1. W(110) whose terrace holds 3.5 I atoms per nm², etch step *WI3 + *I → WI4(g) (the W is an adatom, and takes I from the terrace), surface area of 1.13 nm² per cell: r2SCAN+rVV10 (remark: other bonds change too) interatomic W-I distance in the activated complex (bond made by the reaction) 3.39 Å, W–I separation at the saddle point (shortest of 3 bonds broken in the reaction) 2.79 Å, W–I separation at the saddle point (longest of 3 bonds broken in the reaction) 4.00 Å, minimum possible magnitude of the TS imaginary frequency 41 cm^-1